First-principles data

The band of the bend of OH bonded to two Hf (the 5th highest in wavenumber of 6 such; one mode per cell) at the reacting site after the step O-H* + TaCl5 → O-TaCl4* + HCl on hydroxylated monoclinic HfO2(-111), with 2.3 terminal OH and 2.3 bridging OH per nm² (1.3 nm² cell) was studied in r2SCAN+rVV10 (remark: not checked against measurements; the product may have lower forms; less sure, as it couples to atoms that were held), where its IR intensity per cell with the field normal to the surface equals 8.1 km/mol.
Within LAK on r2SCAN geometries, an O atom (bonded to 1 In and 2 Zn; 2.83 Å from the defect) at an O vacancy holding one H (charge -1; as H on metal; the missing O was bonded to 3 In and 1 Ga; nearest metals In at 2.2 Å, In at 2.6 Å, Ga at 2.7 Å, In at 2.8 Å and In at 3.3 Å) in amorphous 5:1:6 indium-gallium-zinc oxide (remark: such values missed their lab check; a learned potential made the glass; it may ionize in a larger cell; metals trap two of the electrons, and in HSE06 such forms are almost never as stable as charge +1) is found to have a C_Q(¹⁷O) of 3.68 MHz.
Interstitial He at the 1/2⟨110⟩ 60° dislocation in Cu in Fm-3m (Burgers vector 1/2⟨110⟩, line along ⟨110⟩, glide plane (111), one defect per 7.6 Å of line) was studied in RPBE on PBEsol geometries (remark: the same calculation in r2SCAN missed its lab check), where its binding energy to the dislocation (positive = attractive) equals 0.88 eV.
Within hybrid DFT (HSE06), the Y-Y pair (Y_Al–Y_Al) in alpha-Al2O3 in R-3c (charge +2, spin 1, about C1 symmetry, nucleus: O with 4 Al at 1.88 to 2.02 Å, 2.46 Å from the atom with the most spin) is found to have a smallest-magnitude principal value of the ¹⁷O hyperfine tensor of 1.86 MHz, a ¹⁷O HFC principal value A_ii (second largest in magnitude) of 2.01 MHz, a ¹⁷O HFC principal value A_ii (greatest in magnitude) of -25.9 MHz and a core spin-polarisation contribution to A_iso(¹⁷O) of 7.70 MHz.
Within DFT (r2SCAN), Si at the coincidence interface of Ir(111) with bcc Ta(110) (solute coverage 1 atom per 0.77 nm², 6:5 coincidence cell, 19.5° rotation, Ta strained 0.8% and -1.3%) (remark: not checked against measurements; an idealized interface, with no sites tried inside the Ta; the conductor would break within itself first) is found to have a fracture-surface segregation energy of a solute in Ir, from a bulk substitutional site to the Ir fracture surface, negative if bound of -0.93 eV.
Within binary-encounter-Bethe (BEB) theory on Hartree-Fock orbitals with an ωB97M-V threshold, gaseous Au(OH) (name: hydroxogold) (remark: not checked against measurements) is found to have an ionization rate constant K_iz for Maxwellian electrons at T_e = 2 eV of 2e-16 m³/s.
HfO2 in the antipolar Pbca structure, dual-substituted on the cation sublattice with 3.12% Sr and 6.25% Ta (unstressed, disorder represented by a single Hf29Ta2SrO64 quasirandom cell) was studied in r2SCAN+rVV10 (remark: not checked against measurements), where its shortest lattice parameter of the pseudocubic cell equals 5.000 Å, its intermediate pseudocubic lattice parameter equals 5.059 Å and its longest pseudocubic lattice parameter equals 5.226 Å.
The N-vacancy pair (N_B–V_B) in hexagonal BN (at the measured lattice, charge -2, spin 1/2, about C1 symmetry, nucleus: B with 3 N at 1.43 to 1.48 Å, 2.39 Å from the atom with the most spin) was studied in r2SCAN on HSE06 geometries (remark: in a test radical the isotropic part was over 25% off the all-electron value), where its a_iso(¹¹B) equals 3.34 MHz and its b(¹¹B) (A∥ = a + 2b) equals 5.37 MHz.
Within HISS, a near-interface V_Ga at the Al2O3/In0.5Ga0.5As(001) interface, As-terminated (8.3 Å into the In0.5Ga0.5As from interface 1, the upper As-terminated (001) face of In0.5Ga0.5As against Al2O3, site bonded to 4 As) (remark: one site in one model; a metastable level in HSE06; the defect moves or rebonds away from this site; not converged with the cell's size; a broken-symmetry spin state; the same calculation in HSE06 missed its lab check) is found to have a 0/-1 trap level above the In0.5Ga0.5As valence band edge of 0.78 eV.
Within r2SCAN+rVV10, a supported Sn3 cluster on the bare (10-10) facet of ZnO in the wurtzite (B4) structure (lowest-energy flat-lying configuration) is found to have a minimum intra-cluster Sn-Sn bond length of 2.85 Å, a distance to the nearest surface O atom of 2.21 Å, an overall charge state of the cluster from Bader charge analysis of 1.32 e, a Σm_Hirshfeld over the cluster atoms (spin only) of 0.0 Bohr magnetons and an E_adh, frozen free-cluster reference (positive = bound) of 4.92 eV.
The Mg-N pair (Mg_Zr–N_O) in m-ZrO2 (charge 0, spin 1/2, on the O site with 3 Zr at a mean 2.09 Å, about C1 symmetry, nucleus: Zr with 6 O at 2.05 to 2.31 Å and 1 N at 2.26 Å, 2.26 Å from the atom with the most spin) was studied in PBEsol on HSE06 geometries (remark: the isotropic part is numerically unsure by about 3 MHz; the isotropic part lacks core polarization), where its isotropic hyperfine parameter a for zirconium-91 equals 11.4 MHz.
gaseous BI2 (name: boron diiodide) was studied in G0W0@ωB97X-D3(BJ)//ωB97X-D3(BJ) (remark: not checked against measurements), where its BE of occupied level 7 (levels counted from the highest, degeneracies grouped) equals 12.4 eV, its BE of occupied level 8 (levels counted from the highest, degeneracies grouped) equals 12.7 eV, its BE of occupied level 9 (levels counted from the highest, degeneracies grouped) equals 15.0 eV, its BE of occupied level 10 (levels counted from the highest, degeneracies grouped) equals 15.6 eV, its BE of occupied level 11 (levels counted from the highest, degeneracies grouped) equals 21.6 eV and its BE of occupied level 12 (levels counted from the highest, degeneracies grouped) equals 22.4 eV.
Within LAK with a full core hole on r2SCAN geometries, an O atom (neighbours Ga at 1.83 Å (which has 4 O), In at 2.05 Å (5 O), In at 2.14 Å (6 O)) in amorphous 3:2:1 indium-gallium-zinc oxide (quenched structure 1, no defects, broadening of 1 eV, energy axis shifted so the ZnO peak matches experiment) (remark: not checked against measurements; a learned potential made the glass) is found to have a maximum cross-section σ_max of the 1st of 3 O K-edge absorption peaks of 0.86 Mb, an O K-edge XAS peak cross-section (peak 2 of 3) of 1.29 Mb and an O K-edge XANES peak cross-section (peak 3 of 3) of 0.44 Mb.
Within rev-vdW-DF2, SiH4 adsorbed on Ru/Si-terminated CsCl-type RuSi(110) precovered with 14.4 F per nm² (0.97 nm² cell) (remark: this method missed its lab check on clean surfaces; the surface itself rearranges; an adsorbed state may be short-lived; only a state on top of the layer, and a chemisorbed one may have been missed; it may split as it lands; the layer has a lower arrangement that the search missed; may include a further rebuilding of the surface; the layer is metastable) is found to have an adsorption energy E_ads (negative = bound) of -0.17 eV.
Within r2SCAN on r2SCAN+rVV10 geometries, a Si atom (bonded to 4 Br, and to N of the surface) of intact adsorbed SiBr4 on bare (100) face of TiN (at a coverage of 0.86/nm²) (remark: partly dissociated, with a bond stretched by over 18%; at best metastable, as a reacted form is lower) is found to have a net Bader charge of the silicon atom in the ground state of 1.39 e, a final-state Bader charge of Si, including the core-hole charge of 1.08 e and an adsorbate Bader electron gain in the core-hole state (overstates charge transfer) of 0.97.
Within LDA on PBEsol geometries, randomly placed V vacancies in V3Si in Pm-3n (6.2 per 100 lattice sites, or 8% of the V sites, begun with parallel moments) is found to have an average magnitude of the atomic magnetic moments of 0.00 Bohr magnetons and a largest absolute magnetic moment on any atom of 0.00 Bohr magnetons.